{"compound": "Na2PtS2", "space_group": "Cmc21", "method": "optB86b-vdW", "ρ_calc [g/cm³]": 5.08, "signed distance to the hull of all other phases (positive above) [meV atom⁻¹]": -29}
{"compound": "RbCd(NO3)Cl2", "space_group": "P63/mmc", "method": "r2SCAN+rVV10", "electron band mass [m0]": 1.98}
{"compound": "Li2Sn2Se3", "space_group": "C2/m", "method": "r²SCAN", "volume [Å^3/atom]": 25}
{"compound": "Mg14AlBi", "space_group": "P-6m2", "method": "r²SCAN", "modulus of rigidity (G) [GPa]": 19, "E-modulus [GPa]": 49}
{"compound": "Ti7SiN8", "space_group": "Fm-3m", "system": "interstitial silicon (Si_i)", "method": "r²SCAN", "remark": "sensitive to the k-mesh, with the framework broken", "binding energy for single-Si insertion [eV]": -5.76}
{"compound": "Pr9In3N2", "space_group": "P-3m1", "method": "r²SCAN", "remark": "4f levels left out", "calculated band gap Eg [eV]": 0.0}
{"compound": "Zr3Mn4Ge4", "space_group": "Immm", "method": "r²SCAN", "formation energy per atom [eV per atom]": -0.6}
{"compound": "(40-1) BiSb3Te3S3 surface", "space_group": "Cm", "method": "r2SCAN+rVV10", "surface formation energy [J m⁻²]": 0.3}